HSE06+D3 run on CdI2-type silicon disulfide (space group P-3m1, #164), +2.25% [0001]/[1-100] shear strain finished: mean nearest-neighbour distance = 2.287 Å, d_min(S–first shell) = 2.287 Å, first-shell S bond distance (max.) = 2.289 Å
r2SCAN run on AlAs2In3Sb2 (space group Amm2, #38), same cell size and shape as In3AlP2Sb2 finished: mean nearest-neighbour distance = 2.568 Å, ⟨d⟩ from the As site to its 4 NNs = 2.593 Å
r2SCAN run on VZn2 (space group C2/m, #12), same cell size and shape as VAu2 finished: mean nearest-neighbour distance = 2.797 Å, ⟨d⟩ from the Zn site to its 12 NNs = 2.840 Å
r2SCAN run on F6NbSr (space group Fm-3m, #225), -3.6% strain along [110], no Poisson relaxation finished: mean nearest-neighbour distance = 2.017 Å, d_min(F–first shell) = 1.965 Å, first-shell F bond distance (max.) = 1.981 Å